## Al2Ga3N4P (Imm2)
r²SCAN results
average distance d_avg from Ga to the 2 nearest atoms: 1.992 Å

## AlGa3N2AsSb (Pmm2)
r²SCAN results
average distance d_avg from Ga to the 2 nearest atoms: 2.062 Å

## AlAsB2GaN3 (Pm)
r²SCAN results
average distance d_avg from Ga to the 2 nearest atoms: 2.023 Å
average distance d_avg from B to the 2 nearest atoms: 1.597 Å

## Al4Ga2N3P3 (Cm)
HSE results
average distance d_avg from Ga to the 2 nearest atoms: 2.032 Å

## Ga3S4Te4Tl (P1)
HSE results
average distance d_avg from Ga to the 2 nearest atoms: 2.638 Å